{"compound": "Ta at the Σ9 symmetric tilt boundary with GB plane (114) and tilt axis [1-10] in bcc W", "system": "substituting for W 2.1 Å from the boundary plane, one solute atom per 0.85 nm²", "method": "DFT-r2SCAN", "remark": "this method missed its lab check", "segregation energy ΔE_seg from a bulk W substitutional site (negative if bound) [eV]": 0.13}